With r2SCAN with HSE06 band edges, we obtain for a Ta atom occupying an Al lattice site (Ta_Al) in Al7BN8 in Cm (ordered alloy, 4b site with 4 N nearest neighbors at an average distance of 1.90 Å, under the growth conditions most favorable for the defect, Δμ_Ta = -0.86 eV and Δμ_Al = -1.42 eV relative to the elemental phases) (remark: the host itself is unstable; the chemical potentials are unsure; not checked against measurements) a formation energy with the Fermi level at midgap of 1.27 eV.
With PBE0-D3(BJ)//ωB97X-D3(BJ), we obtain for gaseous NiBr (name: nickel monobromide) (remark: not checked against measurements; a ground state's spin is unsure) a first adiabatic ionization energy of 8.83 eV.
Calculations on an O atom (bonded to 4 Zn; 3.93 Å from the defect) at interstitial H (charge +1; as a hydroxyl; nearest metals Zn at 2.5 Å, Zn at 2.7 Å, Zn at 2.8 Å, Ga at 2.8 Å and Ga at 3.1 Å) in a-Ga-Zn-O (cation ratio Ga:Zn = 1:2) with LAK on r2SCAN geometries (remark: such values missed their lab check; a learned potential made the glass; includes a lasting rearrangement of the glass) yield an electric quadrupole coupling constant C_Q of the O-17 nucleus of 3.04 MHz.
Calculations on Lu-doped layered hexagonal AlN (16.7% of cation sites, layers held flat) (lattice-matched in plane to wurtzite (0001), biaxially strained by +3%, one SQS supercell (Al40Lu8N48)) with HSE06 on r2SCAN+rVV10 geometries (remark: not checked against measurements) yield an energy relative to the wz film of 201.7 meV per formula unit.
Calculations on the gas-phase reaction GaCl2(NH2) → GaCl2 + NH2 with CCSD(T)//PBE0-D3(BJ) (remark: not checked against measurements) yield a bond dissociation energy at 298 K (as an enthalpy) of 369.1 kJ mol⁻¹.
With r2SCAN-D4//ωB97X-D3(BJ), we obtain for the gas-phase dissociative ionization e⁻ + IrCp(PF3) → IrCp + PF3⁺ + 2 e⁻ (remark: not checked against measurements; a ground state's spin is unsure) a thermochemical reaction threshold ΔE(0 K) of 14.10 eV.
With binary-encounter-Bethe (BEB) theory on Hartree-Fock orbitals with an ωB97M-V threshold, we obtain for gaseous W(CF3)Cl5 (name: pentachloro(trifluoromethyl)tungsten) (remark: not checked against measurements; Hartree-Fock's electronic state may differ from DFT's) an electron-impact total ionization cross section (TICS) at 100 eV of 21.4 Å², an electron-impact total ionization cross section (TICS) at 200 eV of 17.7 Å², an electron-impact total ionization cross section (TICS) at 500 eV of 10.7 Å² and an electron-impact total ionization cross section (TICS) at 1000 eV of 6.60 Å².
With r2SCAN+rVV10, we obtain for a free-standing HfO2 slab (parent phase: tetragonal P42/nmc, orientation: (101), cation layers: 6) (bare slab with 2 Y replacing Hf in the second cation layer and 1 oxygen vacancy per 45 Å² in-plane cell, indices in the 3.6 × 3.6 × 5.2 Å basis) (remark: not checked against measurements; the doped film is only metastable) a mean effective coordination number (ECoN) of Y of 7.6, a mean yttrium bond length ⟨d⟩ of 2.318 Å, an average Bader charge on the yttrium atoms of 2.26 e, a d_min(Y–Y) of 3.59 Å, a minimum distance between Y and the oxygen vacancy of 4.02 Å and a mean change of the bond vectors well away from the dopants of 0.03 Å.
With PBE0-D3(BJ)/SMD//B3LYP-D4, we obtain for the aqueous cleavage of the Ge-Ge bond of Ge(GeH3)F2-GeH3 (a cluster model of germanium) by OH⁻ (3 further explicit waters, etchant at 1 mol/L, associative path) (remark: this method missed its lab check; no saddle was found, so a constrained structure stands in for it) a Gibbs free energy ΔG at 25 °C of the second transition state, in which the Ge–Ge bond breaks, referenced to infinitely separated reactants of 60.3 kJ mol⁻¹.
With rev-vdW-DF2, we obtain for an adlayer of hfac on Ru(0001) (1.59 nm² cell, hfac: hexafluoroacetylacetonate) (remark: a forced packing, past saturation) a WF at 3.8 per nm² of 6.17 eV, an average Bader charge per adsorbate at a coverage of 3.8 nm⁻² of -0.77 e, a WF at 4.4 per nm² of 6.84 eV and an average Bader charge per adsorbate at a coverage of 4.4 nm⁻² of -0.65 e.
With r2SCAN+rVV10, we obtain for hydroxylated monoclinic HfO2 (001) surface with 7.6 bridging OH/nm², after uptake of 1.9 HCl/nm² (surface unit cell of 1.05 nm²) an average Bader charge, before surface modification, on surface O atoms that receive 1 added H of -1.28 e, a post-modification mean Bader charge of surface O bound to 1 added H of -1.30 e, a mean O–Hf back-bond length before modification, for back bonds that stay intact, surface O bonded to 1 of the added H of 1.985 Å and an avg. O-Hf back bond length, modified surface, intact bonds, surface O with 1 added H of 2.129 Å.
Calculations on a Cl atom (in Cl2HHfO; bonded to Hf; accepting an H bond from O; Cl-Hf 2.43 Å) of the adsorbed product of the step O-HfCl3* + H2O → O-HfCl2(OH)* + HCl (earlier: HfCl4 binds at O-H and loses Cl as HCl) on hydroxylated α-Al2O3(0001) slab carrying 15.3 bridging OH groups per square nanometer of surface (surface coverage 0.73 nm⁻²) with r2SCAN ΔSCF on r2SCAN+rVV10 geometries (remark: not checked against measurements; the product may have lower forms) yield a Cl 2p3/2 binding energy shift relative to Cl bonded to Hf in gas-phase HfCl4 of -3.09 eV, a Cl 2p3/2 CLS in the initial-state approximation, relative to Cl bonded to Hf in isolated HfCl4 molecules of -2.32 eV and a final-state component ΔE_final of the Cl 2p3/2 shift from Cl bonded to Hf in HfCl4 gas of -0.77 eV.
With rev-vdW-DF2, we obtain for CHNH(ads) → CNH(ads) + H(ads) on NiSi(010) (Ni/Si termination, b < a < c) (remark: not checked against measurements) a surface reaction energy ΔE, each adsorbate in its own cell of 0.60 eV.
With RPBE on rescaled PBEsol geometries, we obtain for the A-type step on the (111) surface of Al in Fm-3m (not reconstructed, height of one monolayer) (remark: the same calculation in r2SCAN+rVV10 missed its lab check; not converged with the slab's thickness or the k-mesh) a formation energy per unit step length extrapolated to the non-interacting step limit from terrace widths between 6.6 and 13.9 Å of 73.6 meV/Å.
With rev-vdW-DF2//PBE0-D3(BJ), we obtain for the gas-phase reaction cyclo[CH2CH2CH2CH2CHCH] → cyclo[CH2CH2CH2CHCHCH] + H (remark: not checked against measurements) a reaction enthalpy at 298 K of 338.8 kJ mol⁻¹.
Calculations on the gas-phase dissociation SiF(NMe2)3 → Si(NMe2)3 + F with PBE0-D3(BJ)//ωB97X-D3(BJ) (remark: not checked against measurements) yield a BDE(0 K) of 6.74 eV.